Calculated properties

compound; space group; case; experimental value; theory; remark; result
Cr3Si; Pm-3n; -2% biaxial strain in the (111) plane; -; PET-OMAD-S (machine-learned potential); -; lowest zone-center optical phonon frequency (negative if imaginary) 221.9 cm-1
ullmannite-type IrBiTe; -; -; -; HSE06; -; computed band gap 0.98 eV
Ca1 Mo2 O4; No. 141; -; -; BEEF-vdW; -; formation energy from the elements -1.97 eV atom⁻¹
TlSe-type InGaTe₂; -; -1% biaxial strain in the (110) plane; -; r²SCAN; -; V/N 30.5 Å³/atom
Al1 Hf2 O1; No. 194; -; -; MACE-MPA-0 (machine-learned potential); -; "Hill shear modulus 59.93 GPa; Young's modulus (Voigt–Reuss–Hill average) 158.4 GPa; elastic modulus C11 196.4 GPa; elastic modulus C12 106.8 GPa; elastic modulus C13 129.2 GPa; elastic modulus C33 218.0 GPa"
LaAuSn; P63mc; -; -; HSE06; doubtful: the average over energy may be far from the value at the Fermi level itself, and can even change the other way; electronic DOS in a window of about ±0.2 eV centered on the Fermi energy 0.202 states/eV per atom
Ca1 F2; No. 225; +0.75% uniaxial strain along [110]; unstrained Ca1 F2 (cubic, Fm-3m): thermal conductivity 10 W/(m K); PET-OMat-S (machine-learned potential); -; "average lattice thermal conductivity at 300 K 6.892 W/(m·K); direction-averaged lattice contribution to the thermal conductivity at 300 K with every element isotopically pure 6.915 W/(m·K)"
NaYOsH6; F-43m; at 8 GPa; -; LDA; -; "one-third of the trace of the high-frequency dielectric tensor 5.614; mean long-wavelength refractive index 2.369; birefringence Δn (ne − no) 0.000"